DFT results

TaAl3O7 (space group C222_1, #20) | MACE-MPA-0 (machine-learned potential) | E_form: -2.7 eV atom⁻¹
TlIn2RbSe4 (space group P-6m2, #187), biaxial ε_∥ = +1%, (10-10) plane | SevenNet-0 (machine-learned potential) | E(ε) − E(0): 0.835 meV/atom | mean biaxial stress (tension positive): 0.449 GPa
CaPb2SnTe4 (space group P2/m) | mBJ (remark: doubtful) | hole effective mass (harmonic mean over directions): 0.103 mₑ
TlLiCs2Cl6 (space group Fm-3m, #225), biaxial ε_∥ = +1.5%, (001) plane | AM05 | mean atomic volume: 29 Å³/atom